Simulation summary

1. amorphous InGaZnO4 generated with a cooling rate of 3 K/ps, In atom (bonded to 5 O; 3.02 Å from the defect) at an O vacancy (charge 0; the missing O was bonded to 2 In, 1 Ga and 1 Zn; nearest metals Zn at 1.5 Å, In at 1.9 Å, Ga at 2.1 Å, In at 3.0 Å and Ga at 3.6 Å): HSE06 on r2SCAN geometries (remark: such values missed their lab check, which had only other elements; a learned potential made the glass; includes a lasting rearrangement of the glass; the sign means little, as η is near 1) QCC C_Q for In-115 -313 MHz